Calculated properties

| Compound | Symmetry | Case | Theory | Remark | Result |
|---|---|---|---|---|---|
| clean Cu(111) single-crystal surface | - | ordered monolayer of the carboxylic acid C12H24O2 (R-COOH → RCOO* + ½ H2, R = undecyl) | r2SCAN+rVV10 on rev-vdW-DF2 geometries | this kind of calculation missed its lab check | packing density with the lowest energy per molecule (out of 3.64, 4.55 and 5.21) 5.21 molecules/nm² |
| Al(pentane-2,4-dionato)I2 adsorbate on IrAl(110) with mixed Al/Ir termination | - | acac: acetylacetonate | rev-vdW-DF2 | this method missed its lab check; some starts fell apart, so it may be short-lived | adsorption energy (negative if bound) -2.47 eV; formation energy (against Al(s), CH4(g), H2O(g), HI(g) and H2(g)) -1.06 eV |
| COOH(a) → CO(a) + OH(a) at the Al-terminated Al<sub>3</sub>Ta(110) surface | - | - | harmonic transition-state theory on r2SCAN+rVV10//rev-vdW-DF2 | the same calculation in rev-vdW-DF2 missed its lab check on barriers | log10 of the forward rate constant in s⁻¹ (200 °C) 6.4; log10 of the forward rate constant in s⁻¹ (300 °C) 7.5; log10 of the forward rate constant in s⁻¹ (400 °C) 8.2; log10 of the backward rate constant in s⁻¹ (300 °C, per site at unit coverages) -0.7 |
| HfCp2Me2 adsorbed on Si0.5Ge0.5(100)-(2×1), with one H on each dimer atom | - | coverage 0.82 per nm², intact | rev-vdW-DF2//r2SCAN+rVV10 | not checked against measurements; one random arrangement of the alloy | adsorption energy (negative if bound) -0.51 eV |
| CCOH* dissociation to CCO* + H* at the (211) surface of iridium | - | - | optB88-vdW//rev-vdW-DF2 | the same calculation in rev-vdW-DF2 missed its lab check | activation barrier from the adsorbed reactant 1.12 eV |
| amorphous SiO<sub>2</sub> with 4.1 OH per 100 Å² of surface | - | reaction O-[C4H12NSi]* + HfCpCl3 → O-Hf(C5H5)Cl2* + [C4H12NSi]Cl (HfCpCl3 = trichloro(cyclopentadienyl)hafnium) at a full inhibitor layer of bis(dimethylamino)dimethylsilane (bound by SiMe2(NMe2)2 + H* → SiC4H12N* + C2H7N; 2.1 per nm²), 1.45 nm² cell, gas at 10 Pa | transition-state theory on HSE06-D3(BJ)//r2SCAN+rVV10 | not checked against measurements; one patch of a glass that a learned potential made; the slab has a lower form; with estimated vibrations | log10 of the rate constant of the reaction from the adsorbed state in s⁻¹ (250 °C) -12.3 |
| ordered Sc<sub>0.125</sub>Al<sub>0.875</sub>N | Cm | P<sub>N</sub>, an ordered alloy, on the 2a site with 4 Al neighbours at a mean 1.94 Å | DD-RSH-CAM | - | zero phonon line (electron capture at charge +1) 4.42 eV; relaxation energy (electron capture at charge +1) 0.91 eV; mean phonon energy (electron capture at charge +1) 60 meV; lower bound on the Huang Rhys factor (electron capture at charge +1) 15.0; classical barrier to nonradiative capture (electron capture at charge +1) 3.42 eV; emission peak if radiative (electron capture at charge +1) 3.52 eV |
| reaction Al(N(CH3)3)* → Al* + N(CH3)3* on Al-terminated γ-TiAl(110) | - | - | RPBE//rev-vdW-DF2 | may include the slab's own magnetism | activation barrier from the adsorbed reactant 0.67 eV |